First-principles data

At the r2SCAN level, Sr2ZnPdO5 (Cmc21) shows an energy spacing of the two uppermost valence bands of 0.02 eV.
According to r2SCAN, CaNi$_2$Sb$_2$ (No. 12) has a bulk resistivity times mean free path along the axis where the product is largest of 15.6 ×10⁻¹⁶ Ω m².
At the r2SCAN+rVV10 level, SrAs$_2$ (No. 62) shows a reflectance (λ = 450 nm) of 36 %, a reflectance (λ = 550 nm) of 35 %, a reflectance (λ = 633 nm) of 33 % and a reflectance (λ = 650 nm) of 33 %.
According to HSE06, Ba2Ca3Sb4 (P21/c) has a computed electronic band gap of 1.0 eV.
At the r2SCAN+rVV10 level, Tl$_3$Dy$_2$AcTe$_6$ (No. 12) shows an E$_{form}$ of -1.3 eV atom⁻¹.
According to r2SCAN, SrPtSn2 (Cmcm) has a bulk modulus of 69 GPa.
According to r2SCAN, Pd$_5$CuAu$_6$ (No. 65) has a volume-normalized absorption cross section of a small nanosphere in water (400–700 nm) of 21 μm²/μm³ and a volume-normalized absorption cross section of a small nanosphere in water (700–1350 nm) of 4.3 μm²/μm³.
At the r2SCAN+rVV10 level, Rb$_2$CuAmCl$_6$ (No. 12) shows a Fermi-level density of states g(E$_F$) in the presence of SOC of 0.39 per eV per atom.
According to r2SCAN, CuAuS (No. 63) has a number of 3d electrons per copper atom in filled states of 9.8, a centre of gravity of the occupied Cu 3d states with respect to the top of the valence band of -1.92 eV, a number of 5d electrons per gold atom in filled states of 9.6, a centre of gravity of the occupied Au 5d states with respect to the top of the valence band of -3.93 eV, a number of 3p electrons per sulfur atom in filled states of 4.8 and a centre of gravity of the occupied S 3p states with respect to the top of the valence band of -4.52 eV.
At the r2SCAN level, Y4CuGa3 (P4/mmm) shows a Fermi-level density of states of 0.60 per eV per atom.
According to r2SCAN, La$_3$Mg$_2$Au$_2$Si$_4$ (No. 71) has a modulus of rigidity (G) of 52.0 GPa, a Young's modulus of 129 GPa, a Poisson coefficient of 0.24, a density ρ of 6.49 g/cc, an inverse volume compressibility of 82.8 GPa and an elastic anisotropy (universal index) of 0.03.
According to r2SCAN+rVV10 shifted to the HSE06 gap, Ag$_2$BiInS$_4$ (No. 31) has a n$_∞$ of 2.68, an electronic contribution to the dielectric constant of 7.18, a refractive index at a wavelength of 589 nm of 3.03, a long-wavelength Δn of 0.379, a Δn(589 nm) of 0.630 and a direct absorption edge (α = 1 μm⁻¹) of 2.30 eV.